DFT results

- wurtzite GaN with B on 16.7% of the cation sites, (0001) film at -1% biaxial strain, one quasi-random Ga40B8N48 cell, uniform polarization reversal through the layered hexagonal structure: LDA (remark: the same calculation in r2SCAN+rVV10 missed its lab check; real films switch at far lower fields) intrinsic E_c from the steepest slope of the path (forward) 43.6 MV/cm, intrinsic coercive field from the maximum slope of the switching path, backward 42.3 MV/cm
- polar orthorhombic ZrO2 (space group 29) with cation-site Y at 6.25% and compensating O vacancies on 1.56% of the O sublattice, (111) epitaxial film, biaxial strain of -1%, alloy modelled by one Zr30Y2O63 SQS, spatially uniform switching via a tetragonal structure: r2SCAN (remark: the same calculation in r2SCAN+rVV10 missed its lab check; real films switch at far lower fields) intrinsic E_c from the steepest slope of the path (forward) 7.2 MV/cm, intrinsic coercive field from the maximum slope of the switching path, backward 5.5 MV/cm
- polar orthorhombic (Pca21) ZrO2 with Dy on 6.25% of the cation sites and compensating vacancies on 1.56% of the O sites, stress-free, one quasi-random Zr30Dy2O63 cell, uniform polarization reversal through the tetragonal structure: r2SCAN (remark: the same calculation in r2SCAN+rVV10 missed its lab check; real films switch at far lower fields) intrinsic E_c from the steepest slope of the path (forward) 7.4 MV/cm, intrinsic coercive field from the maximum slope of the switching path, backward 5.5 MV/cm
- polar orthorhombic ZrO2 (space group 29) with cation-site Gd at 6.25% and compensating O vacancies on 1.56% of the O sublattice, Zr30Gd2O63 SQS (one configuration), (001) film strained biaxially by -2%, collective polarization reversal with role reversal of polar and spacer layers: LDA (remark: the same calculation in r2SCAN+rVV10 missed its lab check; real films switch at far lower fields) intrinsic E_c from the steepest slope of the path (forward) 10.2 MV/cm, intrinsic coercive field from the maximum slope of the switching path, backward 5.5 MV/cm
- HfO2 in the polar orthorhombic Pca2_1 phase, (111) film, biaxial strain ε = 0%, uniform switching, tetragonal pathway: PBEsol (remark: the same calculation in r2SCAN+rVV10 missed its lab check; real films switch at far lower fields) intrinsic E_c from the steepest slope of the path (forward) 18.8 MV/cm, intrinsic coercive field from the maximum slope of the switching path, backward 18.8 MV/cm
- wurtzite AlN, (0001) film at +2% biaxial strain, uniform polarization reversal through the layered hexagonal structure: r2SCAN+rVV10 (remark: this method missed its lab check; real films switch at far lower fields) intrinsic E_c from the steepest slope of the path (forward) 30.2 MV/cm, intrinsic coercive field from the maximum slope of the switching path, backward 30.2 MV/cm
- wurtzite Al0.75Sc0.25N with 8.33% Ga on the cation sublattice, (0001) epitaxial film, biaxial strain of +3%, alloy modelled by one Al32Sc12Ga4N48 SQS, spatially uniform P reversal passing through hexagonal BN-like layers: LDA (remark: the same calculation in r2SCAN+rVV10 missed its lab check; real films switch at far lower fields) intrinsic E_c from the steepest slope of the path (forward) 11.7 MV/cm, intrinsic coercive field from the maximum slope of the switching path, backward 11.2 MV/cm
- wurtzite AlN with Mg on 8.33% of the cation sites and Ta on 4.17% of the cation sites, stress-free, one quasi-random Al42Mg4Ta2N48 cell, uniform polarization reversal through the layered hexagonal structure: r2SCAN+rVV10 (remark: this method missed its lab check; real films switch at far lower fields) intrinsic E_c from the steepest slope of the path (forward) 24.1 MV/cm, intrinsic coercive field from the maximum slope of the switching path, backward 24.6 MV/cm
- wurtzite AlN with Lu on 16.7% of the cation sites, (0001) film at +3% biaxial strain, one quasi-random Al40Lu8N48 cell, uniform polarization reversal through the layered hexagonal structure: LDA (remark: the same calculation in r2SCAN+rVV10 missed its lab check; real films switch at far lower fields) intrinsic E_c from the steepest slope of the path (forward) 17.5 MV/cm, intrinsic coercive field from the maximum slope of the switching path, backward 17.5 MV/cm
- polar orthorhombic (Pca21) Hf0.5Zr0.5O2 with Ti on 9.38% of the cation sites, zero stress, one Zr15Hf14Ti3O64 SQS supercell, coherent switching path through the t-phase: r2SCAN (remark: the same calculation in r2SCAN+rVV10 missed its lab check; real films switch at far lower fields) intrinsic E_c from the steepest slope of the path (forward) 8.9 MV/cm, intrinsic coercive field from the maximum slope of the switching path, backward 13.3 MV/cm
- wurtzite AlN with 25% Lu on the cation sublattice, zero stress, one Al36Lu12N48 SQS supercell, coherent switching path through the planar layered-hexagonal structure: r2SCAN (remark: the same calculation in r2SCAN+rVV10 missed its lab check; real films switch at far lower fields) intrinsic E_c from the steepest slope of the path (forward) 24.6 MV/cm, intrinsic coercive field from the maximum slope of the switching path, backward 23.0 MV/cm
- wurtzite Zn0.67Mg0.33O with uncompensated vacancies on 2.08% of the O sites, stress-free, one quasi-random Zn32Mg16O47 cell, uniform polarization reversal through the layered hexagonal structure: r2SCAN+rVV10 (remark: this method missed its lab check; real films switch at far lower fields) intrinsic E_c from the steepest slope of the path (forward) 12.1 MV/cm, intrinsic coercive field from the maximum slope of the switching path, backward 12.1 MV/cm
- polar orthorhombic (Pca21) Hf0.5Zr0.5O2 with Ge on 6.25% of the cation sites, (001) film at -2% biaxial strain, one quasi-random Hf15Zr15Ge2O64 cell, uniform polarization reversal with the polar and spacer layers swapping roles: LDA (remark: the same calculation in r2SCAN+rVV10 missed its lab check; real films switch at far lower fields) intrinsic E_c from the steepest slope of the path (forward) 10.7 MV/cm, intrinsic coercive field from the maximum slope of the switching path, backward 10.4 MV/cm
- polar orthorhombic (Pca21) ZrO2 with Lu on 6.25% of the cation sites and compensating vacancies on 1.56% of the O sites, stress-free, one quasi-random Zr30Lu2O63 cell, uniform polarization reversal with oxygen crossing the cation planes, through Pbcm: LDA (remark: the same calculation in r2SCAN+rVV10 missed its lab check; real films switch at far lower fields) intrinsic E_c from the steepest slope of the path (forward) 16.2 MV/cm, intrinsic coercive field from the maximum slope of the switching path, backward 14.9 MV/cm
- polar orthorhombic HfO2 (space group 29) with cation-site Sc at 6.25% and compensating O vacancies on 1.56% of the O sublattice, at zero stress, one Hf30Sc2O63 SQS realization, spatially uniform switching, roles of polar and spacer layers exchanged: PBEsol (remark: the same calculation in r2SCAN+rVV10 missed its lab check; another path to the same state is lower; real films switch at far lower fields) intrinsic E_c from the steepest slope of the path (forward) 17.0 MV/cm, intrinsic coercive field from the maximum slope of the switching path, backward 15.5 MV/cm
- Mg and Hf co-doped wurtzite AlN (12.5% and 12.5% of cation sites, respectively), zero stress, one Al36Mg6Hf6N48 SQS supercell, coherent switching path through the planar layered-hexagonal structure: r2SCAN (remark: the same calculation in r2SCAN+rVV10 missed its lab check; real films switch at far lower fields) intrinsic E_c from the steepest slope of the path (forward) 17.7 MV/cm, intrinsic coercive field from the maximum slope of the switching path, backward 17.9 MV/cm
- polar orthorhombic (Pca21) HfO2 with Ti on 6.25% of the cation sites, stress-free, one quasi-random Hf30Ti2O64 cell, uniform polarization reversal with oxygen crossing the cation planes, through Pbcm: PBEsol (remark: the same calculation in r2SCAN+rVV10 missed its lab check; real films switch at far lower fields) intrinsic E_c from the steepest slope of the path (forward) 17.4 MV/cm, intrinsic coercive field from the maximum slope of the switching path, backward 17.3 MV/cm
- wurtzite AlN with B on 16.7% of the cation sites, (0001) film at +3% biaxial strain, one quasi-random Al40B8N48 cell, uniform polarization reversal through the layered hexagonal structure: r2SCAN+rVV10 (remark: this method missed its lab check; real films switch at far lower fields) intrinsic E_c from the steepest slope of the path (forward) 29.8 MV/cm, intrinsic coercive field from the maximum slope of the switching path, backward 27.6 MV/cm
- polar orthorhombic ZrO2 (space group 29) with cation-site Sc at 6.25% and compensating O vacancies on 1.56% of the O sublattice, Zr30Sc2O63 SQS (one configuration), (111) film strained biaxially by +2%, collective polarization reversal with role reversal of polar and spacer layers: r2SCAN (remark: the same calculation in r2SCAN+rVV10 missed its lab check; real films switch at far lower fields) intrinsic E_c from the steepest slope of the path (forward) 5.4 MV/cm, intrinsic coercive field from the maximum slope of the switching path, backward 4.6 MV/cm
- Zn and Si co-doped wurtzite AlN (8.33% and 8.33% of cation sites, respectively), (0001) epitaxial film, biaxial strain of -1%, alloy modelled by one Al40Zn4Si4N48 SQS, spatially uniform P reversal passing through hexagonal BN-like layers: r2SCAN (remark: the same calculation in r2SCAN+rVV10 missed its lab check; real films switch at far lower fields) intrinsic E_c from the steepest slope of the path (forward) 42.9 MV/cm, intrinsic coercive field from the maximum slope of the switching path, backward 43.0 MV/cm
- Sc/Ta co-substituted Pca2₁ Hf0.5Zr0.5O2 (Sc on 3.12% of cation sites, Ta on 3.12% of cation sites), unstressed, one Hf15Zr15ScTaO64 SQS, uniform polarization inversion, SA-type oxygen displacement across the cation planes, Pbcm structure on the path: r2SCAN+rVV10 (remark: this method missed its lab check; real films switch at far lower fields) intrinsic E_c from the steepest slope of the path (forward) 15.6 MV/cm, intrinsic coercive field from the maximum slope of the switching path, backward 15.6 MV/cm
- polar orthorhombic HfO2 (space group 29) with cation-site Dy at 6.25% and compensating O vacancies on 1.56% of the O sublattice, unstressed, one Hf30Dy2O63 SQS, uniform polarization inversion, SA-type oxygen displacement across the cation planes, Pbcm structure on the path: PBEsol (remark: the same calculation in r2SCAN+rVV10 missed its lab check; real films switch at far lower fields) intrinsic E_c from the steepest slope of the path (forward) 19.0 MV/cm, intrinsic coercive field from the maximum slope of the switching path, backward 18.4 MV/cm
- polar orthorhombic HfO2 (space group 29) with cation-site Sc at 12.5% and compensating O vacancies on 3.12% of the O sublattice, zero stress, one Hf28Sc4O62 SQS supercell, coherent switching path through the t-phase: PBEsol (remark: the same calculation in r2SCAN+rVV10 missed its lab check; real films switch at far lower fields) intrinsic E_c from the steepest slope of the path (forward) 13.5 MV/cm, intrinsic coercive field from the maximum slope of the switching path, backward 8.6 MV/cm
- wurtzite AlN with Y on 33.3% of the cation sites, stress-free, one quasi-random Al32Y16N48 cell, uniform polarization reversal through the layered hexagonal structure: PBEsol (remark: the same calculation in r2SCAN+rVV10 missed its lab check; real films switch at far lower fields) intrinsic E_c from the steepest slope of the path (forward) 19.3 MV/cm, intrinsic coercive field from the maximum slope of the switching path, backward 20.6 MV/cm
- wurtzite ZnO with 50% Mg on the cation sublattice, (0001) epitaxial film, biaxial strain of +1%, alloy modelled by one Zn24Mg24O48 SQS, spatially uniform P reversal passing through hexagonal BN-like layers: r2SCAN+rVV10 (remark: this method missed its lab check; real films switch at far lower fields) intrinsic E_c from the steepest slope of the path (forward) 16.1 MV/cm, intrinsic coercive field from the maximum slope of the switching path, backward 16.1 MV/cm
- Mg/O co-substituted wurtzite AlN (8.33% of cation sites Mg, 8.33% of anion sites O), zero stress, one Al44Mg4N44O4 SQS supercell, coherent switching path through the planar layered-hexagonal structure: LDA (remark: the same calculation in r2SCAN+rVV10 missed its lab check; real films switch at far lower fields) intrinsic E_c from the steepest slope of the path (forward) 23.7 MV/cm, intrinsic coercive field from the maximum slope of the switching path, backward 23.7 MV/cm
- wurtzite AlN with Ca on 25% of the cation sites and Hf on 25% of the cation sites, stress-free, one quasi-random Al24Ca12Hf12N48 cell, uniform polarization reversal through the layered hexagonal structure: PBEsol (remark: the same calculation in r2SCAN+rVV10 missed its lab check; real films switch at far lower fields) intrinsic E_c from the steepest slope of the path (forward) 9.4 MV/cm, intrinsic coercive field from the maximum slope of the switching path, backward 9.0 MV/cm
- polar orthorhombic HfO2 (space group 29) with cation-site Be at 6.25% and compensating O vacancies on 3.12% of the O sublattice, zero stress, one Hf30Be2O62 SQS supercell, coherent switching path through the t-phase: r2SCAN (remark: the same calculation in r2SCAN+rVV10 missed its lab check; the tetragonal structure is distorted; real films switch at far lower fields) intrinsic E_c from the steepest slope of the path (forward) 36.2 MV/cm, intrinsic coercive field from the maximum slope of the switching path, backward 15.9 MV/cm
- polar orthorhombic HfO2 (space group 29) with cation-site Al at 18.8% and compensating O vacancies on 4.69% of the O sublattice, unstressed, one Hf26Al6O61 SQS, uniform polarization inversion, SA-type oxygen displacement across the cation planes, Pbcm structure on the path: r2SCAN (remark: the same calculation in r2SCAN+rVV10 missed its lab check; the polar phase is strongly distorted; real films switch at far lower fields) intrinsic E_c from the steepest slope of the path (forward) 21.8 MV/cm, intrinsic coercive field from the maximum slope of the switching path, backward 21.1 MV/cm
- cation–anion codoped Pca2₁ ZrO2 (Sc on 6.25% of cation sites, F on 3.12% of anion sites), unstressed, one Zr30Sc2O62F2 SQS, uniform polarization inversion, SA-type oxygen displacement across the cation planes, Pbcm structure on the path: r2SCAN (remark: the same calculation in r2SCAN+rVV10 missed its lab check; real films switch at far lower fields) intrinsic E_c from the steepest slope of the path (forward) 14.1 MV/cm, intrinsic coercive field from the maximum slope of the switching path, backward 14.1 MV/cm
- polar orthorhombic (Pca21) Hf0.5Zr0.5O2 with Sc on 6.25% of the cation sites and compensating vacancies on 1.56% of the O sites, stress-free, one quasi-random Hf15Zr15Sc2O63 cell, uniform polarization reversal with oxygen crossing the cation planes, through Pbcm: LDA (remark: the same calculation in r2SCAN+rVV10 missed its lab check; real films switch at far lower fields) intrinsic E_c from the steepest slope of the path (forward) 17.7 MV/cm, intrinsic coercive field from the maximum slope of the switching path, backward 17.2 MV/cm
- cation–anion codoped Pca2₁ HfO2 (Nb on 6.25% of cation sites, N on 3.12% of anion sites), unstressed, one Hf30Nb2O62N2 SQS, uniform polarization inversion, SA-type oxygen displacement across the cation planes, Pbcm structure on the path: LDA (remark: the same calculation in r2SCAN+rVV10 missed its lab check; real films switch at far lower fields) intrinsic E_c from the steepest slope of the path (forward) 18.7 MV/cm, intrinsic coercive field from the maximum slope of the switching path, backward 18.8 MV/cm